Computed values

Compound & Symmetry & System & Method & Result \\
\hline
ScHf$_2$NbCo$_8$ & R3m & - & r2SCAN & bulk modulus 178 GPa \\
CoTi$_4$(PO$_4$)$_6$ & R$\bar{3}$ & - & r2SCAN+U & volume 12.5 Å³/atom \\
NiIrGa$_3$ & P3m1 & - & r2SCAN & density 10.32 g/cm³; energy above competing phases 42 meV/atom; cohesive energy 4.49 eV/atom; states at Fermi level 0.37 per eV per atom \\
TiFeSb & F-43m & (331) surface & r2SCAN & surface energy 1.61 J/m2 \\
Tl$_2$SrS$_2$ & R$\bar{3}$m & - & HSE06 & calculated band gap 2.13 eV \\
CsCu$_2$NbSe$_2$S$_2$ & Cc & - & r2SCAN+rVV10 & net magnetic moment 0.00 μB/atom \\
SrCaBe$_3$O$_5$ & P3 & - & r2SCAN+rVV10 & density 3.29 g/cm³; cohesive energy 6.01 eV/atom \\
Hf3N4 & P21/m & - & r2SCAN & formation energy -1.80 eV/atom \\